Calculations on La2FeZnC (P4/mmm) with r²SCAN yield a nearest neighbours (Fe–C) of 1.88 Å, a nearest neighbours (La–C) of 2.68 Å and a nearest neighbours (La–Zn) of 3.27 Å.
With r²SCAN, we obtain for Y5Ir4Ag (P4/mmm) a nearest neighbours (Y–Ir) of 2.92 Å and a nearest neighbours (Y–Ag) of 3.16 Å.
Calculations on CaMg2Ag2Sn2 (R-3m) with r²SCAN yield a nearest neighbours (Ag–Sn) of 2.81 Å, a nearest neighbours (Mg–Ag) of 2.84 Å and a nearest neighbours (Ca–Sn) of 3.33 Å.
Calculations on Ac3MoO6Cl3 (P6_3/m) with r²SCAN yield a nearest neighbours (Mo–O) of 1.93 Å, a nearest neighbours (Ac–O) of 2.52 Å and a nearest neighbours (Ac–Cl) of 3.05 Å.